crystal & symmetry & system & functional & remark & result \\
\hline
orthorhombic Rb$_{2}$TlAs & Amm2 & - & WC & - & volume 38.8 Å³ per atom \\
Ti3Sn & Pm-3m & +1.6% biaxial strain in the (001) plane, other dimensions held & HSE06 & doubtful: the average over energy may be far from the value at the Fermi level itself, and can even change the other way & density of states within about 0.2 eV of the Fermi level 0.853 states/eV per atom \\
orthorhombic CdHgZn$_{2}$S$_{4}$ & Ama2 & - & HSEsol & - & calculated band gap 1.78 eV \\
tetragonal PbGeSi$_{4}$N$_{8}$ & I-4 & +1.5% shear strain between [100] and [001] & r²SCANh & - & calculated band gap 3.14 eV \\
zinc-blende Si$_{0.5}$Ge$_{0.5}$ & - & +2% uniaxial strain along [001] & Tersoff (force field) & - & volume 21.5 Å³ per atom \\
tetragonal ZrMnNi$_{6}$ & P4/mmm & - & r2SCAN & - & formation energy -0.27 eV per atom \\
triclinic Ba$_{4}$SnGe$_{3}$O$_{12}$ & P1 & +1% biaxial strain in the (001) plane & HSE06 & - & longest distance from Ge to its first shell of neighbours 1.822 Å; strain normal to the (001) plane -0.818 % \\
monoclinic La$_{2}$YLuO$_{6}$ & Pm & - & PBEsol & doubtful & hole mass (harmonic mean over directions) 4.965 m_e \\
tetragonal CaMg$_{2}$AgSi & I4mm & - & PBEsol+SOC & - & density of states within about 0.2 eV of the Fermi level 0.422 states/eV per atom \\
rhombohedral Pb$_{4}$SnS$_{2}$Se$_{3}$ & R-3m & +2% biaxial strain in the (0001) plane & PBEsol & - & energy relative to the unstrained cell 4.970 meV/atom; mean in-plane stress, positive in tension 1.481 GPa \\
cubic ScPd$_{3}$B & Pm-3m & - & HISS & - & calculated band gap 0.00 eV \\
cubic CoCuAs & F-43m & - & rSCAN & - & density of states within about 0.2 eV of the Fermi level 0.857 states/eV per atom; mean Fermi velocity 4.404 10⁵ m/s \\